Calculated properties

a mean-field microkinetic model on RPBE//rev-vdW-DF2 (worse than guessing on published processes) gives a thermal (non-plasma) ALD process for NiAl on Al-terminated NiAl(100) with sequential cyclopentadienylnickel nitrosyl and AlH(CH3)2 exposures (doses: 10 Pa for 2 s then 100 Pa for 10 s, with 5 s purges) (remark: this model missed its lab check; growth from the precursor alone may be false; the precursor already loosens a ligand as it lands; the model has no sink for the precursor's carbon, so any that stays limits growth; saturation is unsure, as dense layers rebuild the surface; no growth of NiAl, with solid AlN favoured; that may be false, as this functional puts deposition too far uphill; the co-reactant alone keeps depositing its own metal) a net Al growth per cycle (200 °C) of 0.60 atoms/nm² and a net Ni growth per cycle (200 °C) of 0.00 atoms/nm².

RPBE predicts that a single Ta adatom on Zr(0001) (remark: the same calculation in r2SCAN+rVV10 missed its lab check on barriers; the program warned about an electronic state; the slab's magnetism may be an artefact) has a hopping diffusion barrier in the easiest direction of 0.127 eV and a barrier for exchange with a surface atom of 0.735 eV.

ωB97M-V/C-PCM//B3LYP-D4 predicts that the aqueous cleavage of the Si-Si bond of SiF3-Si(SiH3)2GeH3 (a cluster model of SiGe) by HF (3 further explicit waters, etchant at 1 mol/L, associative path) (remark: this method missed its lab check; in ωB97M-V/SMD it lies below a neighboring minimum, so is no barrier from that side) has a Gibbs energy of the first transition state relative to the separated reactants (Si-F forms and H transfer, 25 °C) of 39.1 kJ/mol.

rev-vdW-DF2 gives adsorbed CHCCCO on Ir(100) a shortest bond from adsorbate C to surface Ir of 2.08 Å, a C-H bond length within the adsorbate of 1.10 Å, a longest C-C bond length within the adsorbate of 1.49 Å and a C-O bond length within the adsorbate of 1.21 Å.

r²SCAN ΔSCF on r²SCAN+rVV10 geometries gives an Al atom (bonded to 3 Cl, and to 2 O of the surface) of intact adsorbed AlCl3 on bare a-Al2O3 (adsorption density 0.90 nm⁻²) (remark: its lab check passed, but had no case like this; one small patch, and a learned potential made the glass; partly dissociated, with a bond stretched by over 18%; a bond of the surface opens) a core-level Al 2p3/2 binding-energy shift (relative to the substrate's own line) of 1.16 eV, an initial-state part of the Al 2p3/2 shift (relative to the substrate's own line) of 1.16 eV and a final-state (screening) part of the Al 2p3/2 shift (relative to the substrate's own line) of 0.00 eV.

transition-state theory on RPBE//r²SCAN+rVV10 predicts that the ligand transfer O* + MoF6 → O-MoF5* + F*, which hands F to a top Mg atom (originally bonded to 5 O) on clean MgO(100) surface (in-plane supercell area: 1.41 nm2) (remark: not checked against measurements; a higher saddle may lie on the way; a lower path may exist; the path was followed in a higher electronic state) has a log10 of the rate constant of crossing the barrier in s⁻¹ (from the adsorbed state, 150 °C) of 0.9, a log10 of the rate constant of crossing the barrier in s⁻¹ (from the adsorbed state, 250 °C) of 3.4 and a log10 of the rate constant of crossing the barrier in s⁻¹ (from the adsorbed state, 350 °C) of 5.2.

r²SCAN+rVV10 predicts that an unsupported (001) nanosheet comprising 6 cationic layers of m-Hf0.5Zr0.5O2 (P21/c) (hafnium and zirconium in alternating planes, 1 × (replacement of 3 O with 2 N) on each side per 27 Å² surface cell) (remark: not checked against measurements) has a surface stress along the cell's 5.11 Å edge (positive if tensile) of -0.22 N/m, a surface stress perpendicular to the cell's 5.11 Å edge (positive if tensile) of 5.09 N/m and a magnitude of the shear surface stress along the cell's 5.11 Å edge of 4.52 N/m.

r2SCAN gives Ge migration by the vacancy mechanism in ScAl (Pm-3m) (starting from Ge on Sc's site and a vacancy of Sc, whose lowest pair has Ge moved to Al's site) (remark: not checked against measurements; an upper bound; activation energies built on it missed their lab check) a migration barrier (in all three dimensions) of 1.33 eV and a top of the highest hop in which the guest moves (above the lowest guest-vacancy pair) of 1.05 eV.

r2SCAN gives an O atom (bonded to 1 Ga and 2 Zn; 3.52 Å from the defect) at an O vacancy with one H 2.2 Å away (charge -1; as H on metal; the missing O was bonded to 2 Ga and 1 Zn; the metals nearest to the vacant site are Ga at 1.2 Å, Zn at 1.9 Å, Ga at 2.4 Å, Ga at 2.7 Å and Zn at 3.1 Å) in amorphous Ga-Zn oxide (Ga:Zn = 2:1) (remark: not checked against measurements; a learned potential made the glass; metals trap two of the electrons; without the cell's charged background, about 0.2 eV higher per unit of positive charge; with the core hole its sign may differ) an initial-state O 1s binding-energy shift (relative to its element's mean in the defect-free film) of -0.01 eV and an initial-state O 1s binding-energy shift (relative to the same atom without the defect) of -0.04 eV.

r²SCAN with a full core hole gives the mean spectrum of 56 random O atoms in amorphous In-Ga-Zn oxide (In:Ga:Zn = 4:1:1) (defect-free, 1 eV broadening, energy scale calibrated to ZnO's measured peak) (remark: such values missed their lab check; a learned potential made the glass) an onset of the O K-edge absorption (where the cross-section reaches 0.25 Mb) of 531.71 eV, a centroid of the O K-edge absorption (over 528 to 548 eV) of 538.33 eV, a peak energy of the O K-edge absorption (1st of 2 peaks) of 533.8 eV and a peak energy of the O K-edge absorption (2nd of 2 peaks) of 537.6 eV.

r²SCAN+rVV10 predicts that the ligand transfer F* + Ga(NMe2)3 → NMe2* + GaF(NMe2)2, which hands NMe2 to a top In atom (originally bonded to 3 O and 3 F) on In2O3(111) (bixbyite, Ia-3, fluorinated surface, 3.4 F/nm²) (in-plane supercell area: 1.78 nm2) has a zero-point correction to the transition-state energy (relative to the separated reactants) of -0.02 eV.

HSE06 on r²SCAN geometries gives an In atom (bonded to 4 O; to 5 O without the defect; 2.35 Å from the defect) at an O vacancy (charge +2; the missing O was bonded to 3 In and 1 Zn; nearest metals In at 2.3 Å, In at 2.4 Å, In at 2.7 Å, Zn at 2.8 Å and Zn at 3.2 Å) in amorphous InZnO_x (In/Zn = 1/5) (remark: such values missed their lab check, which had only other elements; a learned potential made the glass) a quadrupole coupling C_Q of ¹¹⁵In of -195 MHz.

RPBE//rev-vdW-DF2 gives the step Si2H6* + F* → SiH3SiH2* + HF* on the C54 TiSi2(131) surface terminated by Si/Ti (setting a < b < c) (remark: not checked against measurements; an adsorbate has partly split) a reaction energy (each species adsorbed separately) of 0.88 eV.

r2SCAN gives an In atom (bonded to 5 O; 3.60 Å from the defect) at interstitial H (charge -1; as H on metal; nearest metals Ga at 1.8 Å, In at 1.9 Å, Ga at 2.2 Å, Ga at 3.2 Å and Ga at 3.3 Å) in a-In–Ga–Zn–O with cation ratio In:Ga:Zn = 1:4:1 (remark: such values missed their lab check, which had only other elements; a learned potential made the glass; usually not the lowest form at this charge; includes a lasting rearrangement of the glass) a quadrupole coupling C_Q of ¹¹⁵In of -222 MHz and a field-gradient asymmetry η of 0.62.

r²SCAN+rVV10 gives HNMe2 adsorbed on GaN(10-10), with one NH2 on each top Ga and one H on each top N (coverage 1.01 per nm², intact) a net Bader charge on the adsorbate of -0.02 e and a vacuum level shift on adsorption of -0.07 eV.

r²SCAN ΔSCF on r²SCAN+rVV10 geometries predicts that a surface Si atom (bonded to O and 2 Ge, and to 2 O of the adsorbate; 0.8 Å below the adsorbate-free surface's top heavy atom) beside intact adsorbed RuO4 on Si0.5Ge0.5(100), with OH on each dimer's Si and H on its Ge, on alternate sides of the row (coverage 0.82 per nm²) (remark: its lab check passed, but had no case like this; one random arrangement of the alloy; at best metastable, as a reacted form is lower; a bond of the surface opens) has a core-level Si 2p3/2 binding energy (from the vacuum level of the adsorbate-free surface, calibrated to one measured line) of 105.44 eV, a core-level Si 2p3/2 binding-energy shift (relative to the substrate's own line) of 1.81 eV, an initial-state part of the Si 2p3/2 shift (relative to the substrate's own line) of 1.08 eV and a final-state (screening) part of the Si 2p3/2 shift (relative to the substrate's own line) of 0.73 eV.

collision-limit rate theory on PW6B95-D3(BJ)//ωB97X-D3(BJ) gives the gas-phase protolysis Nb(OH)3F2 + H2O → Nb(OH)4F + HF (remark: the same calculation in ωB97M-V missed its lab check on rates; no saddle was found, and the real rate may be far lower) a log10 of an upper bound on the rate constant in cm³ molecule⁻¹ s⁻¹ (100 °C, high-pressure limit) of -15.3, a log10 of an upper bound on the rate constant in cm³ molecule⁻¹ s⁻¹ (200 °C, high-pressure limit) of -14.1, a log10 of an upper bound on the rate constant in cm³ molecule⁻¹ s⁻¹ (300 °C, high-pressure limit) of -13.3 and a log10 of an upper bound on the rate constant in cm³ molecule⁻¹ s⁻¹ (400 °C, high-pressure limit) of -12.7.

r2SCAN gives 4H-SiC (space group P6₃mc) with 1.56% of the C atoms replaced by O (7.6×10²⁰ cm⁻³) (charge-neutral periodic doping, quasicubic site bonded to 4 silicon atoms, cell fixed to the undoped r2SCAN lattice, dopant site symmetry m, no spin-orbit interaction) (remark: not checked against measurements; another form is close in energy, and other methods may prefer it) a shift on doping of the lowest level into which the conduction band edge splits of 0.002 eV, a spectral weight of the lowest level into which the conduction band edge splits of 62 %, a shift on doping of the second-lowest level into which the conduction band edge splits of 0.097 eV, a spectral weight of the second-lowest level into which the conduction band edge splits of 14 %, a shift on doping of the third-lowest level into which the conduction band edge splits of 0.443 eV and a spectral weight of the third-lowest level into which the conduction band edge splits of 12 %.

LAK on r²SCAN geometries gives an In atom (bonded to 6 O at 2.07 to 2.40 Å) in amorphous In-Ga-Zn oxide (In:Ga:Zn = 2:1:2) (defect-free, quenched sample 7) (remark: such values missed their lab check, which had only other elements; a learned potential made the glass) a quadrupole coupling C_Q of ¹¹⁵In of 302 MHz.

HSE06 on r²SCAN+rVV10 geometries gives zinc and zirconium co-doped AlN, hexagonal BN-like polymorph with planarity enforced, 8.33% and 8.33% of cation sites respectively (epitaxially strained to the (0001) plane of the wurtzite phase at +1% biaxial strain, single Al40Zn4Zr4N48 SQS) (remark: not checked against measurements) an energy relative to the wurtzite film of 287.9 meV per formula unit.

ωB97M-V//r²SCAN+rVV10 predicts that the reaction Hf* + 4 Cl* + CNCH3(g) → Hf vacancy + HfCl4(CNCH3)(g) at a top Hf atom (originally bonded to 4 O and 3 Cl) on chlorinated m-HfO2(-111) with 9.2 Cl/nm² (in-plane supercell area: 1.31 nm2) (remark: not checked against measurements; includes the strain of a crowded layer; may include a rearrangement of the surface) has an overall reaction energy per atom removed of 0.98 eV.

HSE06 predicts that a Ga vacancy near the interface of SiO2 on the polar faces of Al0.25Ga0.75N (1.2 Å into the Al0.25Ga0.75N from interface 2 (N-face (000-1) Al0.25Ga0.75N against SiO2), site bonded to 4 N) (remark: one site in one model; a metastable level; the defect moves or rebonds away from this site; includes a wider rearrangement of the stack; not converged with the cell's size; this method missed its lab check; includes rebonding) has a vertical level above valence band of Al0.25Ga0.75N (charge 0 to -1) of 3.91 eV, a relaxation energy after the vertical transition (charge 0 to -1) of 1.88 eV, a vertical level above valence band of Al0.25Ga0.75N (charge -1 to 0) of 0.48 eV, a relaxation energy after the vertical transition (charge -1 to 0) of 1.54 eV and a mass-weighted displacement ΔQ between the charge states (0/-1) of 22.6 amu^½ Å.

r2SCAN predicts that Be_i migration in rutile germanium(IV) oxide (P42/mnm) (path: the lowest for long-range travel along one line, charge +2) (remark: not checked against measurements) has a lowest principal value of the saddle's elastic dipole less the ground state's orientation average (positive if it expands the crystal) of -3.1 eV, a middle principal value of the saddle's elastic dipole less the ground state's orientation average (positive if it expands the crystal) of 0.4 eV and a highest principal value of the saddle's elastic dipole less the ground state's orientation average (positive if it expands the crystal) of 3.3 eV.

RPBE//rev-vdW-DF2 gives CH3 adsorbed on Al-terminated θ-CuAl2(001) precovered with 1.1 iPr-amd per nm² (1.83 nm² cell, iPr-amd: N,N'-diisopropylacetamidinate) (remark: the same calculation in rev-vdW-DF2 missed its lab check on clean surfaces) an adsorption energy (negative if bound) of -1.95 eV.

HSE06-D3(BJ)//r²SCAN+rVV10 predicts that the reaction N-AlH2(NMe3)* + NH3 → N-AlH(NH2)(NMe3)* + H2 (co-reactant's ligand exchange; following N-H* + AlH3(NMe3) → N-AlH2(NMe3)* + H2; the grafted Al is bonded to one N and two NH2 of the surface) on AlN(10-10), with one NH2 on each top Al and one H on each top N (0.93 nm² cell) (remark: not checked against measurements; other bonds change too) has a reaction energy (from the separated reactants to the separated products) of -0.60 eV and a desorption energy of the gaseous product of 0.10 eV.

HSE06 (relaxed in HSE06) predicts that one F atom replacing one O atom in amorphous In-Ga-Zn oxide (In:Ga:Zn atomic ratio 1:3:2) (for EF at the conduction band minimum and ½F2 and ½O2 reservoirs, at the oxygen site formerly bound to gallium at 1.87, 1.87 and 1.88 Å) (remark: a learned potential made the glass; not checked against measurements; one site in one model) has a formation energy (charge +1) of 0.24 eV.

HSE06//r²SCAN+rVV10 predicts that Si(110), with one H on each top Si atom, after adsorbing 3.2 HCl per nm² (1.25 nm² cell) (remark: a rebuilt layer, which a real surface needn't reach; r2SCAN+rVV10 missed its lab check on level shifts) has a shift of the vacuum level from the unmodified surface (against the potential deep in the slab) of 0.60 eV.

r²SCAN molecular dynamics predicts that one impact of a neutral 5 eV Cl atom on monolayer of WS2 (incident along the normal, aimed at a point 0.1 Å from the highest W atom, on a line that passes 1.77 Å from S at the top and 1.80 Å from S at the top, slab at 0 K, depths below the host's highest atom, negative above it) (remark: one trajectory, not a mean) has a gain in potential energy (at 95.7 fs) of 1.12 eV, a gain in potential energy (at 113.1 fs) of 1.12 eV, a gain in potential energy (at 130.5 fs) of 1.46 eV, a gain in potential energy (at 148.6 fs) of 0.96 eV and a gain in potential energy (at 190.2 fs) of 1.75 eV.

DD-RSH-CAM predicts that Sr on In's site in wurtzite InN (P63mc) (remark: a further charge may be stable; this method missed its lab check) has a highest stable charge of 1 e.

r²SCAN-D4/SMD//B3LYP-D4 with no outer waters and a literature proton hydration energy gives the aqueous dissociation step [As(C2O4)(OH)4]⁻ = [AsO2(C2O4)(OH)]²⁻ + H2O + H⁺ (ligand, in any protonation state: oxalate) (remark: the same calculation in ωB97M-V/SMD missed its lab check; the method's mean absolute error on like measurements is 4.0 log units) a pKa at 25 °C of 11.9.

optB86b-vdW predicts that a bilayer of MoSiGeN4 (N-Si-N-Mo-N-Ge-N from the bottom) on MoSiGeN4 (N-Ge-N-Mo-N-Si-N from the bottom) midway between AbBcBbA BcCaCcB and AbBcBbA CaAbAaC stacking (atomic planes listed from the bottom, A/B/C for anions and a/b/c for cations) (remark: not checked against measurements) has an energy relative to AbBcBbA BcCaCcB stacking of 13.39 meV per unit cell and an interlayer spacing between the facing atomic planes of 3.071 Å.

LDA on r²SCAN+rVV10 geometries gives a shorted capacitor of polar (Pca21) HfO2 (001) between W(110) electrodes (8 cation planes thick, bcc W strained to fit the film, abrupt single-domain model, polarization counted from cubic fluorite, with 1/2 O added and 1/2 H added for each outermost cation at its top interface, at the top electrode) (remark: the same calculation in r2SCAN+rVV10 missed its lab check; includes any change in the interface's bonding) a change in the electron barrier on polarization switching (pointing away from the electrode minus toward it) of -0.07 eV.